r2SCAN on HSE06 geometries predicts that technetium at the gallium position in monoclinic IGZO in P2/m, #10 (Ga and Zn ordered in rows, charge 0, spin 2, about Cs symmetry, nucleus: Ga with 5 O at 1.84 to 2.23 Å, 3.41 Å from the atom with the most spin, mean of 2 alike) (remark: the isotropic part lacks core polarization; in a test radical the isotropic part was over 25% off the all-electron value) has a Fermi contact term for ⁶⁹Ga of 38.7 MHz and an axial hyperfine coupling constant b of ⁶⁹Ga (with A∥ = a + 2b) of 1.29 MHz.
ωB97M-V/SMD//B3LYP-D4 predicts that the aqueous cleavage of the Si-N bond of SiF3-NHSi(OH)3 (a cluster model of silicon nitride) by water (3 further explicit waters, in pure water, associative path) (remark: this method missed its lab check; ωB97M-V's Si-N barriers are far below those from measured etch rates) has a Gibbs free energy barrier at 25 °C (largest rise from the reactants or any preceding minimum) of 17.9 kJ mol⁻¹ and a log10 of the Eyring rate constant per bond (s⁻¹) in pure water at 25 °C of 9.7.
r2SCAN+rVV10 gives a gain peak (mostly the umbrella of CH3 bonded to N) in the infrared difference spectrum (after less before, reacting groups only, field normal to the surface, 20 cm-1 line width) of the step Hf(NMe2)4 → Hf(NMe2)3* + NMe2* on Ir(111) (clean) (1.0 nm² cell) (remark: such values missed their lab check in r2SCAN+rVV10; the product may have lower forms) a harm. freq. of 1447 1/cm.
r2SCAN+rVV10 gives Mg-Mo co-doped m-HfO$_2$ (P21/c), 6.25 cat% Mg and 6.25 cat% Mo (stress-free, one quasi-random Hf28Mg2Mo2O64 cell) (remark: not checked against measurements) an energy relative to the polar o-phase (Pca2_1) of -36.8 meV per formula unit.
r2SCAN on r2SCAN+rVV10 geometries predicts that a surface O atom (bonded to H and Sn, and to Ga of the adsorbate; level with the adsorbate-free surface's top heavy atom; one of 2 alike) beside the adsorbed product of the step O-H* + O-GaMe2* → (O)2GaMe* + CH4 (earlier: GaMe3 binds at O-H and loses Me as CH4) on hydroxylated SnO$_2$(110) surface of rutile carrying 4.7 terminal plus 4.7 bridging OH per nm² (coverage 0.78 per nm²) (remark: the product may have lower forms) has a ground-state Bader charge of O of -1.26 e, a Bader charge of O with the core hole (hole charge included) of -0.87 e and a spread of the O 1s initial-state shifts across like atoms (highest minus lowest) of 0.14 eV.
r2SCAN predicts that In$_\text{Ge}$-Li$_\text{i}$ in Ge (germanium) (at the measured lattice, charge 0, C3v symmetry, local vibrational mode: the 2nd highest of 2, 2-fold degenerate) has an isotope shift Δω of the harmonic mode frequency for the ⁶Li defect relative to the ⁷Li defect of 21.5 1/cm.
r2SCAN-D4/SMD//B3LYP-D4 gives the aqueous cleavage of the Si-O bond of Si(C(CH3)3)(CH3)2-OSiH3 (a cluster model of a silylated oxide or low-k film) by HF2⁻ (3 further explicit waters, etchant at 1 mol/L, an alternative to the lowest path found, associative path) (remark: this method missed its lab check) a Gibbs free energy barrier at 25 °C (largest rise from the reactants or any preceding minimum) of 101.6 kJ mol⁻¹.
binary-encounter-Bethe (BEB) theory on G0W0 levels//ωB97X-D3(BJ) gives gaseous VO2Br (name: bromodioxovanadium) (remark: not checked against measurements) a σ$_{ion}$ (total, electron impact, 100 eV) of 10.2 Å², a σ$_{ion}$ (total, electron impact, 200 eV) of 8.42 Å², a σ$_{ion}$ (total, electron impact, 500 eV) of 5.15 Å² and a σ$_{ion}$ (total, electron impact, 1000 eV) of 3.18 Å².
RPBE//rev-vdW-DF2 gives the reaction Co(cyclo[C(CHCH3)CHCHCHCH])(EtCp)* → Co(EtCp)* + cyclo[C(CHCH3)CHCHCHCH]* on Si-terminated CoSi2(111) precovered with 16.1 Si per nm² (1.49 nm² cell) (remark: DFT didn't follow the whole path; the clean surface's cell may differ in width; the clean surface's value is doubtful) a coverage-induced shift of the transition-state energy from its clean-surface value, both relative to the gas phase of -0.29 eV.
HSE06 predicts that Lu$_\text{Hf}$-Sc$_\text{Hf}$ in monoclinic hafnium(IV) oxide (charge -1, spin 1/2, about C1 symmetry, nucleus: Sc with 7 O at 2.06 to 2.25 Å, part of the defect, 2.1 Å from the atom with the most spin) (remark: transition-metal guests' couplings missed their lab check; this charge is never the stable one) has a smallest-magnitude principal value of the ⁴⁵Sc hyperfine tensor of -14.1 MHz, a ⁴⁵Sc A-tensor principal component of intermediate magnitude of -15.2 MHz, a ⁴⁵Sc A-tensor principal component of largest magnitude of -15.7 MHz and a core-polarization contribution to the ⁴⁵Sc isotropic hyperfine coupling constant of 1.94 MHz.
rev-vdW-DF2 gives an ordered monolayer of the carboxylic acid C11H5F17O2 (R-COOH → RCOO* + ½ H2, R = 1H,1H,2H,2H-perfluorodecyl) on unmodified molybdenum (110) (2.86 molecules per nm², 1 per cell) (remark: this kind of calculation missed its lab check; such changes were mostly too negative; a carboxylate has bent over, and binds through its carbon too) a work function shift ΔΦ on coating of 0.20 eV.
r2SCAN ΔSCF on r2SCAN+rVV10 geometries gives a Cl atom (bonded to Si of the surface) of reacted SOCl2 (split into ClOS (on Si) and Cl (on Si)) on Si(111) slab with every first-layer Si singly terminated by H (coverage 0.87 per nm²) (remark: its lab check passed, but had no case like this; other products may be lower) a Cl 2p3/2 core-level binding energy (CLBE, from the surface's pre-adsorption vacuum level, aligned to one measured peak) of 204.03 eV.
PBEsol on rescaled r2SCAN geometries predicts that B$_\text{i}$ in tetragonal Ti$_2$N (dititanium nitride) in No. 136 (another low site, B takes a site of N and pushes that atom out, B next to 6 Ti and 1 N, host N displaced off the lattice sites, 0.18 Å from the nearest ideal N site) (remark: not checked against measurements) has a relative energy E$_{rel}$ with respect to the site most favoured by r2SCAN (B with 6 Ti and 2 N neighbours, no zero-point correction) of 0.21 eV.
ωB97X-D3(BJ) predicts that the transition state of the gas-phase ligand exchange WH2Cp2 + AlI3 → WHCp2I + AlHI2 (singlet path) has an imaginary frequency magnitude of 296 1/cm, a length of the additional W-Al bond between the two reactants of 3.56 Å, a Mayer bond index of the additional W–Al bond joining the two reactants of 0.20 and a q$_{Hirshfeld}$ (first reactant fragment) of 0.40 e.
r2SCAN gives a Zn atom (bonded to 4 O; to 5 O without the defect; 3.95 Å from the defect) at an O vacancy holding two H (charge +2; as one H on metal and a hydroxyl; the missing O was bonded to 2 Ga and 1 Zn; nearest metals Ga at 1.7 Å, Zn at 2.0 Å, Ga at 2.9 Å, Zn at 3.0 Å and Ga at 3.3 Å) in amorphous Ga-Zn oxide (Ga:Zn = 1:5) (remark: not checked against measurements; a learned potential made the glass; without the cell's charged background, about 0.2 eV higher per unit of positive charge; with the core hole its sign may differ) an initial-state Zn 1s binding energy relative to the average for zinc in the defect-free film of 0.00 eV and a ΔE$_B$(Zn 1s, initial state) with respect to the same site in the defect-free cell of 0.12 eV.
r2SCAN with HSE06 band edges predicts that Pb on Ce's site in ceria (CeO2) in Fm-3m (in the growth that favours it most, with chemical potentials relative to the elements of -1.39 eV for Pb and -8.97 eV for Ce) (remark: not checked against measurements) has a defect formation energy ΔH$_D$,q (q = +3, E$_F$ = E$_V$) of -0.93 eV, a defect formation energy ΔH$_D$,q (q = +2, E$_F$ = E$_V$) of -0.31 eV, a defect formation energy ΔH$_D$,q (q = +1, E$_F$ = E$_V$) of 1.11 eV, a defect formation energy ΔH$_D$,q (q = 0, E$_F$ = E$_V$) of 1.67 eV, a defect formation energy ΔH$_D$,q (q = -1, E$_F$ = E$_V$) of 3.88 eV and a defect formation energy ΔH$_D$,q (q = -2, E$_F$ = E$_V$) of 5.85 eV.
RPBE//rev-vdW-DF2 predicts that the reaction CuI* + H* → Cu* + HI* on Al-terminated θ-CuAl2(001) precovered with 19.2 H per nm² (1.46 nm² cell) (remark: the layer rearranges into a higher form than its reference, and a lower one may exist; the path's real top is probably higher; only an estimate, as no saddle converged) has an activation energy relative to the separately adsorbed reactants of 1.72 eV.
HSE06 ΔSCF gives a Hf atom (bonded to 5 O at 1.94 to 2.41 Å and 1 F at 1.99 Å; bonded to the added F; 0.6 Å into the amorphous HfO2 from the interface) at an O vacancy with added F (charge +1; 1.1 Å into the amorphous InGa3Zn2O8 from the interface) in a stack of amorphous HfO2 on amorphous InGa3Zn2O8 (remark: atoms' shifts narrowly missed their lab check; one small model of the interface; includes a wider rearrangement of the stack; the frozen core made Hf's shifts 21% too large in test molecules) a Hf 4f CLS vs. the same atom with the defect absent of -0.35 eV.
HSE06 gives As on O's site in B-Ta2O5 in C2/c (on the 8f site with 2 Ta neighbours at a mean 1.92 Å) a d$_{NN}$(As–O) at q = +7 of 1.78 Å and a magnitude of the As displacement from its lattice site for defect charge +7 of 2.12 Å.
ωB97X-D3(BJ) gives the prereaction complex for the ligand exchange MoO$_2$(C$_2$H$_5$)Cl(g) + Zn(C$_2$H$_5$)$_2$(g) → MoO$_2$(C$_2$H$_5$)$_2$(g) + Zn(C$_2$H$_5$)Cl(g) (singlet) a Zn-Cl internuclear distance for the bond formed in going from reactants to products of 3.24 Å and a Mayer bond order of the new Zn–Cl bond made by the reaction of 0.02.
HSE06 gives a Si dangling bond (backed by two Si and one O) with P in place of the Si near the interface of HfSiO4 on Si(001) (0.7 Å into the Si from interface 1, the upper (001) face of Si against HfSiO4) (remark: one site in one model; this method missed its lab check) a P$\bar{3}$1 A$_{iso}$ for the atom with the most unpaired spin in the -1 charge state of 172.1 MHz.
DD-PBE0 on HSE06 geometries gives N$_\text{O}$-H$_\text{i}$ in MgO (magnesium monoxide) (charge -1, spin 1/2, about Cs symmetry, nucleus: Mg with 1 H at 1.87 Å and 6 O at 2.07 to 2.19 Å, 1.87 Å from the atom with the most spin) (remark: this charge is never the stable one; the isotropic part lacks core polarization) a ²⁵Mg isotropic hyperfine coupling constant of 2.42 MHz and an anisotropic ²⁵Mg hyperfine coupling constant b (A∥ = a + 2b) of -0.73 MHz.
r2SCAN molecular dynamics gives the recoil ejection of Cl from the surface of Cl-substituted monolayer MoS$_2$ (1.4 Cl per nm² on S sites) (kick along the outward normal to the Cl atom, which has 3 Cl-Mo bonds to the surface and is outermost, 1.40 nm² cell at 0 K, one trajectory after a recoil of 3.066 eV) (remark: the fragment may still share charge with the slab where its flight was stopped) a force pulling the Cl atom back toward the surface at 14.46 fs of 1.37 eV/Å, a force pulling the Cl atom back toward the surface at 27.32 fs of 1.06 eV/Å, a force pulling the Cl atom back toward the surface at 44.92 fs of 0.86 eV/Å, a force pulling the Cl atom back toward the surface at 65.51 fs of 0.72 eV/Å, a force pulling the Cl atom back toward the surface at 85.65 fs of 0.44 eV/Å and a force pulling the Cl atom back toward the surface at 115.37 fs of 0.21 eV/Å.
HSE06 predicts that Pt$_\text{i}$ in gamma-indium(II) selenide has a d$_{NN}$(Pt–In) at q = 0 of 2.63 Å.